First-principles data

[r²SCAN+SOC] Cu2PtRh (11-20) surface (R3m), t_film = 4.0 Å: mean density of states in a window of roughly ±0.2 eV centred on EF = 1.134 states/eV per atom
[r²SCAN] Ga3Ag5Sr2 (P-4m2): lattice parameter a = 4.378 angstrom, c lattice constant = 11.54 angstrom
[r²SCAN] Ru2CaSrO6 (Amm2), Cl_O defect (site 2 of 4), sublattice concentration 1/18: mean density of states in a window of roughly ±0.4 eV centred on EF = 0.630 states/eV per atom
[HSE] GaCuIrV, film with its surfaces parallel to the (110) planes, thickness of about 10 Å, with substitution of the outermost Cu by Au: calculated energy gap = 0.00 eV